Computed values

When the Cr–Ru pair (neutral atoms, isolated) (lowest-energy electronic solution found, vs. two non-interacting atoms) is calculated with scalar-relativistic MP2 (remark: not checked against measurements), the interaction energy (0.7 Å apart) is 528.8 eV, the interaction energy (0.8 Å apart) is 292.9 eV, the interaction energy (0.9 Å apart) is 167.0 eV, the interaction energy (1 Å apart) is 96.31 eV, the interaction energy (1.1 Å apart) is 54.34 eV and the interaction energy (2 Å apart) is -0.435 eV.

We ran scalar-relativistic LDA on the Cu–I pair (neutral atoms, isolated) (lowest-energy electronic solution found, vs. two non-interacting atoms) (remark: not checked against measurements) and found that its interaction energy (0.7 Å apart) is 712.0 eV, its interaction energy (0.8 Å apart) is 430.7 eV, its interaction energy (0.9 Å apart) is 258.9 eV, its interaction energy (1 Å apart) is 155.9 eV, its interaction energy (1.1 Å apart) is 94.95 eV and its interaction energy (1.2 Å apart) is 58.32 eV.

When the N–Cr pair (neutral atoms, isolated) (lowest-energy electronic solution found, vs. two non-interacting atoms) is calculated with scalar-relativistic LDA (remark: not checked against measurements), the interaction energy (0.35 Å apart) is 994.0 eV, the interaction energy (0.4 Å apart) is 715.4 eV, the interaction energy (0.45 Å apart) is 522.9 eV, the interaction energy (0.5 Å apart) is 380.9 eV, the interaction energy (0.6 Å apart) is 201.1 eV and the interaction energy (0.7 Å apart) is 105.4 eV.

When the H–P pair (neutral atoms, isolated) (lowest-energy electronic solution found, vs. two non-interacting atoms) is calculated with scalar-relativistic PBE0 (remark: not checked against measurements), the interaction energy (1.2 Å apart) is -2.444 eV.

We ran scalar-relativistic Hartree-Fock on the Ge–Y pair (neutral atoms, isolated) (lowest-energy electronic solution found, vs. two non-interacting atoms) (remark: not checked against measurements) and found that its interaction energy (2.2 Å apart) is 0.614 eV.

When the O–Cr pair (neutral atoms, isolated) (lowest-energy electronic solution found, vs. two non-interacting atoms) is calculated with scalar-relativistic Hartree-Fock (remark: not checked against measurements), the interaction energy (0.4 Å apart) is 820.9 eV, the interaction energy (0.45 Å apart) is 595.6 eV, the interaction energy (0.5 Å apart) is 431.3 eV, the interaction energy (0.6 Å apart) is 224.4 eV, the interaction energy (0.7 Å apart) is 120.6 eV and the interaction energy (0.8 Å apart) is 67.62 eV.

When the F–Al pair (neutral atoms, isolated) (lowest-energy electronic solution found, vs. two non-interacting atoms) is calculated with scalar-relativistic PBE0 (remark: not checked against measurements), the interaction energy (0.8 Å apart) is 76.17 eV, the interaction energy (0.9 Å apart) is 41.39 eV, the interaction energy (1 Å apart) is 20.28 eV, the interaction energy (1.1 Å apart) is 7.913 eV, the interaction energy (1.2 Å apart) is 0.807 eV and the interaction energy (1.3 Å apart) is -3.173 eV.

We ran scalar-relativistic Hartree-Fock on the Mo–Xe pair (neutral atoms, isolated) (lowest-energy electronic solution found, vs. two non-interacting atoms) (remark: not checked against measurements) and found that its interaction energy (1.4 Å apart) is 65.45 eV, its interaction energy (1.5 Å apart) is 45.53 eV, its interaction energy (1.6 Å apart) is 32.08 eV, its interaction energy (1.8 Å apart) is 16.55 eV, its interaction energy (2 Å apart) is 8.712 eV and its interaction energy (2.2 Å apart) is 4.557 eV.